GGA-PBEsol gives the (0001) surface plane of beta-molybdenum disilicide in P6222, hexagonal (d_slab = 11.0 Å) a computed band-gap energy of 0.00 eV.
HSEsol predicts that the (11-20) surface plane of ordered ZnSe0.5Te0.5 in P3m1, trigonal (d_slab = 6.2 Å) has a computed band-gap energy of 2.95 eV. Measurements on bulk ZnSe0.5Te0.5 (alloy, F-43m) find a band gap of 2.3 eV.
HSE gives the (110) surface plane of cubic zinc selenide (d_slab = 8.1 Å) a computed band-gap energy of 2.87 eV. When bulk ZnSe (zincblende, F-43m) is measured, the band gap is 2.82 eV (0 K).
HSE06@PBE gives a nanosheet of ordered SnS0.5Se1.5 in Cm, monoclinic (2-layer) a computed band-gap energy of 1.44 eV.
HSE06@PBE predicts that AlB3N4 in Amm2 has a computed band-gap energy of 4.66 eV.
HSE06@PBE predicts that Mg3CaF8 in Pm-3m, cubic has a computed band-gap energy of 8.57 eV.
HSE06@PBE gives the (100) surface of Ga4AlAs5 in Imm2 (4.0 Å film) a computed band-gap energy of 2.27 eV. When Al0.2Ga0.8As (alloy, F-43m) is measured, the band gap is 1.7 eV (film, host layers of quantum well solar cell).
PBE0@PBE predicts that a nanosheet of CdTeMoO6 in P-421m, tetragonal (thickness 1 layer) has a computed band-gap energy of 5.33 eV. Experiment gives bulk CdTeMoO6 (tetragonal, P-421m) a band gap of 3.59 eV.
DFT-LDA predicts that the (110) surface plane of vanadium nitride in F-43m, cubic (d_slab = 7.7 Å) has a computed band-gap energy of 0.00 eV. Experimentally, bulk VN (NaCl type, Fm-3m) has a band gap of 0 eV (a metal, no gap).
GLLB-SC gives B3NP2 in Imm2, orthorhombic a computed band-gap energy of 1.12 eV.
revPBE+D3(BJ) gives a nanosheet of SrH4O3 in Pmc21, orthorhombic (2-layer) a computed band-gap energy of 4.24 eV.
rev-vdW-DF2 predicts that 10H-lead iodide has a computed band-gap energy of 2.13 eV. In the lab, PbI2 (P-3m1) shows a band gap of 2.32 eV (298 K, direct).